SnGe (P3m1, No. 156), under biaxial strain of -1% in the (0001) plane by PET-OMAD-S (machine-learned potential) → average volume per atom 28.2 A^3/atom
NaKNbSe2 (P3m1, No. 156) by PBE → D(E) averaged from about 0.2 eV below to about 0.2 eV above EF 0.522 states/eV per atom
ScGaN2 (R-3m, No. 166), +1.5% strain applied along the [0001] axis by PBE → unit cell dimension a 3.134 angstrom, unit-cell edge length c 15.17 angstrom, crystallographic density Dx 5.506 g/cm³, average nearest-neighbour interatomic distance 2.195 angstrom, d_min(N–first shell) 2.182 angstrom, longest N bond length in the first coordination shell 2.234 angstrom
Cr2FeRuN (P4/mmm, No. 123), external pressure of 4.5 GPa by PBE → D(E) averaged from about 0.2 eV below to about 0.2 eV above EF 1.237 states/eV per atom